| compound | space group | case | functional | remark | result | measured |
|---|---|---|---|---|---|---|
| BaFe2P2 | I4/mmm | (101) surface, 14.5 Å film | DFT-PBEsol | doubtful | density of electronic states g(E) within roughly 0.2 eV on either side of the Fermi level 0.736 states/eV per atom | - |
| Bi2Te3 | R-3m | sheet, 2 layers | DFT-PBE | - | E_vac − E_CBM 4.41 eV | Bi2Te3 (R-3m): electron affinity = 5.2 eV |
| SnGe₂SeTe₂ | P3m1 | - | DFT (LDA) | - | V/N 25.9 Å^3/atom | - |
| hexagonal gallium phosphide | - | (112̄0) slab, 3.8 Å thin film | DFT-PBEsol | - | VBM depth below vacuum 5.80 eV | GaP (F-43m): ionisation energy = 6.05 eV |
| ordered KTa₀.₅Nb₀.₅O₃ | Amm2 | neutral O self-interstitial, supercell size: 30 atoms | HSE06@PBE | - | theoretical largest energy gap near the Fermi level 3.859 eV; theoretical gap between the highest occupied and lowest unoccupied levels 3.859 eV | undoped KTa0.5Nb0.5O3 (alloy): band gap = 3.6 eV |
| α-quartz beryllium fluoride | P3₁21 | Al atom occupying a Be lattice site, substitution level 1/9 | DFT-PBE | - | substitutional energy 2.44 eV | - |
| GaAlS₃ | C2/m | (100) slab, 7.6 Å thin film | HSE06@PBE | - | theoretical Eg 2.32 eV | - |
| rhombohedral germanium telluride | - | neutral vacant Te site, 32-atom host supercell, Te-rich regime | DFT-PBEsol | - | E_f 2.16 eV | - |
| 3R-indium monoselenide | - | nanosheet, 1L nanosheet | PBE+D3(BJ) | - | theoretical Eg^dir 1.708 eV | bulk InSe (rhombohedral, R3m): smallest direct gap = 1.35 eV |
| Ge₂BiSbTe₅ | Cm | - | DFT-PBEsol | doubtful: it includes the strain energy of another functional's geometry | formation enthalpy -0.06 eV/atom | - |
| RuCuAl₄ | I422 | - | DFT-r2SCAN | - | V/N 15.2 Å^3/atom | - |
| Na₂Zn | I4/mcm | (101) slab, 6.7 Å thin film | DFT-PBE | doubtful | density of electronic states g(E) within roughly 0.2 eV on either side of the Fermi level 0.522 states/eV per atom | - |
| HfZrS4 | P2/m | sheet, 2 layers | DFT-HSE06 | - | theoretical Eg 1.82 eV | - |
| Mo2SSe3 | P-6m2 | P substituting for S, 1 in 6 | SevenNet-l3i5+D3(BJ) (machine-learned potential) | - | substitutional energy 0.97 eV | - |
| ScGaZnO₄ | R3m | (112̄0) slab, 4.9 Å thin film | DFT (LDA) | doubtful: it includes the strain energy of another functional's geometry | specific surface energy 1.64 J/m^2 | - |
| wurtzite silicon carbide | - | neutral C-on-Si antisite defect, 36-atom host supercell, C-rich regime | DFT (LDA) | doubtful: it includes the strain energy of another functional's geometry | E_f 3.35 eV | - |
| K₂Au₃ | - | (100)-cut slab, ≈7 Å thick, Au → Cu substitution at the outermost Au sites | DFT-PBEsol | doubtful | density of electronic states g(E) within roughly 0.2 eV on either side of the Fermi level 0.347 states/eV per atom | - |
| alpha-chromium | - | - | optB86b-vdW | - | density of electronic states g(E) within roughly 0.4 eV on either side of the Fermi level 0.800 states/eV per atom | - |
| ordered GaSe₀.₈₇₅S₀.₁₂₅ | Cm | Al atom occupying a Ga lattice site (site 2 of 8), substitution level 1/16 | PBE+D3(BJ) | - | substitutional energy -0.36 eV | - |
| GdInN₂ | R3̄m | (112̄0) slab, 7.0 Å thin film | DFT-PBE | - | work function φ 3.56 eV | - |
| In4GaSb5 | Imm2 | (100) surface, 4.6 Å film | DFT-PBEsol | - | E_vac − E_CBM 3.80 eV | - |
| Ga₃SbS₄ | I4/mmm | Sn atom occupying a Sb lattice site, substitution level 1/4 | LAK | - | density of electronic states g(E) within roughly 0.4 eV on either side of the Fermi level 0.368 states/eV per atom | - |
| YScInN3 | Imm2 | - | MACE-MPA-0 (machine-learned potential) | - | V/N 13.1 Å^3/atom | - |
| Hf4SeS3Te4 | P3m1 | - | r²SCAN+rVV10 | - | density of electronic states g(E) within roughly 0.4 eV on either side of the Fermi level 0.161 states/eV per atom | - |